Simulation summary

Calculations on Zn2Si2AsP3 in C2 with AMSET without the carriers' screening of phonons (r2SCAN's bands fitted to HSE06's, with spin-orbit coupling) yield a hole drift mobility μ computed using AMSET at a carrier density of 10¹⁹ cm⁻³ and 600 K of 57 cm²/Vs.
With AMSET without the carriers' screening of phonons (r2SCAN's bands fitted to HSE06's, with spin-orbit coupling), we obtain for sulvanite-type copper vanadium telluride a hole drift mobility μ computed using AMSET at a carrier density of 10¹⁹ cm⁻³ and 600 K of 104 cm²/Vs.